We ran ωB97M-V/SMD//B3LYP-D4 on the TS2 structure for aqueous-phase In–N scission of InCl2(H2O)-NHIn(OH)2(H2O) (a molecular model of InN) by the HF2⁻ anion (3 further explicit waters, etchant at 1 mol/L, a path on which the metal first binds the new group; at this point: In-N breaks and H transfer) and found that its WBI of the In–N bond to the leaving group is 0.12, its IAO-derived charge of the indium center is 1.32 e and its net atomic charge of the leaving N from IAO population analysis is -1.03 e.